{"formula": "Nb6IrSn", "sg": "Pm-3", "xc": "DFT-PBEsol", "remark": "doubtful", "ρ(300 K) [uOhm cm]": 122.2}
{"formula": "Mo2Ru3Ag3", "sg": "Amm2", "xc": "DFT-PBEsol", "ρ(300 K) [uOhm cm]": 51.6}
{"formula": "HfIrAu2", "sg": "P4/mmm", "xc": "DFT-PBEsol", "ρ(300 K) [uOhm cm]": 33.0}
{"formula": "BaMg2CdGa", "sg": "I4mm", "xc": "DFT-r2SCAN", "ρ(300 K) [uOhm cm]": 27.6}
{"formula": "NbRuSi", "sg": "P4/nmm", "case": "same cell size and shape as NbCoSi", "xc": "DFT-PBEsol", "ρ(300 K) [uOhm cm]": 23.4}
{"formula": "TaW3Mo4", "sg": "Pmmm", "xc": "DFT-PBEsol", "ρ(300 K) [uOhm cm]": 4.6}
{"formula": "Sc3ZnIn3Si2", "sg": "P-62m", "xc": "DFT-PBEsol", "ρ(300 K) [uOhm cm]": 54.9}
{"formula": "LaNiGe", "sg": "I4_1md", "xc": "DFT-r2SCAN", "ρ(300 K) [uOhm cm]": 106.0}
{"formula": "SrMg2Si2", "sg": "I4/mmm", "case": "same cell size and shape as BaMg2Si2", "xc": "DFT-r2SCAN", "ρ(300 K) [uOhm cm]": 59.5}
{"formula": "fluorite-type cobalt disilicide", "case": "(110)-plane biaxial strain: +3%", "experiment": "unstrained CoSi2 (fluorite, Fm-3m): resistivity 15 μΩ cm (298 K, approximate)", "xc": "DFT-PBEsol", "ρ(300 K) [uOhm cm]": 12.8}
{"formula": "ZrZn2Si", "sg": "P4/mmm", "case": "same cell size and shape as TiZn2Si", "xc": "DFT-PBEsol", "ρ(300 K) [uOhm cm]": 6.1}
{"formula": "NbW3RuC5", "sg": "P3m1", "xc": "DFT-PBEsol", "ρ(300 K) [uOhm cm]": 39.9}
{"formula": "Mg3Ca", "sg": "I4/mmm", "xc": "DFT-PBEsol", "ρ(300 K) [uOhm cm]": 11.1}
{"formula": "HfZrNbN3", "sg": "P-6m2", "xc": "DFT-r2SCAN", "ρ(300 K) [uOhm cm]": 60.1}
{"formula": "PtRh", "sg": "P-6m2", "xc": "DFT-r2SCAN", "ρ(300 K) [uOhm cm]": 19.9}
{"formula": "Ti2MoNi", "sg": "P4/mmm", "xc": "DFT-PBEsol", "ρ(300 K) [uOhm cm]": 29.4}
{"formula": "TaNbGe", "sg": "I4mm", "case": "same cell size and shape as TaNbSn", "xc": "DFT-r2SCAN", "ρ(300 K) [uOhm cm]": 35.1}
{"formula": "HfTiNbSn", "sg": "P4mm", "xc": "DFT-PBEsol", "ρ(300 K) [uOhm cm]": 30.7}
{"formula": "PdGa", "sg": "P2_13", "case": "same cell size and shape as PdAl", "xc": "DFT-PBEsol", "ρ(300 K) [uOhm cm]": 13.3}
{"formula": "Ta2AgAl", "sg": "I4/mmm", "xc": "DFT-r2SCAN", "ρ(300 K) [uOhm cm]": 13.6}
{"formula": "IrCo2Al3", "sg": "Cmmm", "xc": "DFT-r2SCAN", "ρ(300 K) [uOhm cm]": 4.6}
{"formula": "Y3Sc3CuSi2", "sg": "P-62m", "xc": "DFT-r2SCAN", "remark": "doubtful", "ρ(300 K) [uOhm cm]": 287.2}
{"formula": "RuCu3", "sg": "Pm-3m", "xc": "DFT-PBEsol", "ρ(300 K) [uOhm cm]": 24.6}
{"formula": "BaGaSi", "sg": "P-6m2", "case": "same cell size and shape as BaCuSi", "xc": "DFT-PBEsol", "ρ(300 K) [uOhm cm]": 94.9}